Q: What does SCAN give for Ir5CuAl4 (space group P4/mmm) (-1.5% biaxial strain in the (001) plane)?
A: The density of states within about 0.2 eV of the Fermi level is 0.264 states/eV per atom.

Task: estimate the M11-L result for Ca2PdIr3Ge2P2 (space group C2).
Answer: density of states within about 0.2 eV of the Fermi level 0.425 states/eV per atom

Q: What does PBEsol+SOC give for RuIrCo4 (space group C2/m)?
A: The density of states within about 0.2 eV of the Fermi level is 1.456 states/eV per atom, the largest spin moment on one atom is 1.827 μB and the largest orbital moment on one atom, in size is 0.099 μB.

Task: estimate the DFT (PBEsol) result for LuNiPb (space group P63mc) (at 8 GPa).
Answer: density of states within about 0.2 eV of the Fermi level 0.614 states/eV per atom

Q: What does HISS give for Mn2CSb (space group P63/mmc) (remark: doubtful: it relaxed to a cell whose proportions differ from the given one's by over 8%)?
A: The density of states within about 0.2 eV of the Fermi level is 0.285 states/eV per atom, the spin polarisation near the Fermi level is 63.46 % and the largest spin moment on one atom is 4.219 μB.

Task: estimate the r2SCAN meta-GGA result for TiAg5 (space group P4/mmm).
Answer: density of states within about 0.2 eV of the Fermi level 0.455 states/eV per atom, spin polarisation near the Fermi level 13.54 % and largest spin moment on one atom 0.985 μB

Task: estimate the r2SCAN meta-GGA result for U2PtC2 (space group I4/mmm).
Answer: density of states within about 0.2 eV of the Fermi level 0.822 states/eV per atom, spin polarisation near the Fermi level 49.19 % and largest spin moment on one atom 1.326 μB

Task: estimate the r2SCAN meta-GGA result for ordered GaAs0.5Sb0.5 (space group R3m) (-1% biaxial strain in the (10-10) plane).
Answer: density of states within about 0.2 eV of the Fermi level 0.020 states/eV per atom

Task: estimate the r2SCAN meta-GGA result for SnReS4 (space group P2/m).
Answer: density of states within about 0.2 eV of the Fermi level 0.621 states/eV per atom

Q: What does r2SCAN meta-GGA give for NiAuPd3Ga (space group P-6m2)?
A: The density of states within about 0.2 eV of the Fermi level is 0.482 states/eV per atom.

Q: What does r2SCAN meta-GGA give for PtNi2Ga (space group I-4m2) (at 2.5 GPa)?
A: The density of states within about 0.2 eV of the Fermi level is 1.234 states/eV per atom and the mean Fermi velocity is 2.230 10⁵ m/s.

Q: What does DFT (PBEsol) give for MnCo (space group P4/mmm) (remark: not the ground state; doubtful)?
A: The density of states within about 0.2 eV of the Fermi level is 1.182 states/eV per atom, the mean Fermi velocity is 3.453 10⁵ m/s, the largest spin moment on one atom is 0.841 μB and the energy relative to the CsCl type structure is -27.74 meV/atom.

Q: What does DFT (PBEsol) give for SmB5C (space group P4mm) (+1% biaxial strain in the (001) plane)?
A: The density of states within about 0.2 eV of the Fermi level is 1.432 states/eV per atom, the spin polarisation near the Fermi level is 91.40 %, the largest spin moment on one atom is 5.509 μB, the energy relative to the unstrained cell is 2.720 meV/atom and the mean in-plane stress, positive in tension is 4.649 GPa.

Task: estimate the DFT (PBEsol) result for Ga5NAs2Sb2 (space group R3m).
Answer: density of states within about 0.2 eV of the Fermi level 0.141 states/eV per atom

Task: estimate the r2SCAN+SOC result for La6InSn2 (space group P-62m).
Answer: density of states within about 0.2 eV of the Fermi level 1.202 states/eV per atom

Task: estimate the r2SCAN+SOC result for Ag7Pb3 (space group C2/m).
Answer: density of states within about 0.2 eV of the Fermi level 0.306 states/eV per atom